According to HSE06, monoclinic Pb₃Sn₃S₂Te₄ (space group Pm) (+1% uniaxial strain along [100]) has a volume per atom of 31 Å3/atom.
According to r²SCAN, Co4V2Si3Ge (space group Amm2) has a lattice parameter a of 5.145 Å, a cell parameter along the b axis of 5.138 Å, a length of lattice vector c of 9.729 Å, a mass per unit volume of 6.386 g/cm³ and an average distance from each atom to its closest neighbor of 2.313 Å.
At the LDA level, cubic FeBa₄ (space group Pm-3m) (remark: doubtful) shows a volume per atom of 38 Å3/atom.
According to Stillinger-Weber (force field), trigonal Zn₄Cd₂SeTe₅ (space group P3m1) has a volume per atom of 29 Å3/atom.
According to r2SCAN+D3(BJ), C10H10Cl2HgN6O2 (space group P-1) (remark: doubtful) has an average electron effective mass of 5.93 m₀.
At the PBEsol level, rhombohedral InSr₈N₄ (space group R-3m) shows a theoretical Eg of 0.0 eV.
At the RPA@r2SCAN level, NaHgPbSb (space group F-43m) shows an enthalpy of formation of -0.2 eV atom⁻¹.
At the PBEsol level, hexagonal In₄AuNi₇ (space group P-6m2) shows an enthalpy of formation of 0.0 eV atom⁻¹.
At the PBEsol level, trirutile VTa₂O₆ (+1% biaxial strain in the (100) plane) (remark: not the ground state) shows a largest single-site spin moment (m_max) of 2.209 μ_B, a total energy per atom referenced to zero strain of 1.530 meV per atom and a mean biaxial stress (tension positive) of 2.213 GPa.
According to r²SCAN, cubic Zr₇Te (space group Fm-3m) has a lattice parameter a of 8.973 Å, a mass per unit volume of 7.043 g/cm³ and an average distance from each atom to its closest neighbor of 3.173 Å.
At the HSE06 level, triclinic Au₃CuNi₂Pt₆Ir₄ (space group P1) shows a N(E) within ~0.4 eV of EF of 0.656 states/eV per atom.
According to PBEsol, hexagonal AlCo₅ (space group P-62m) has an orbital magnetic moment of the most magnetic element of 0.067 μ_B, a Poisson's ratio (Hill) of 0.328, a speed of sound (longitudinal, polycrystalline) of 6.232 km/s, a vt (polycrystal) of 3.154 km/s and a Debye temperature derived from elastic moduli of 477.7 K.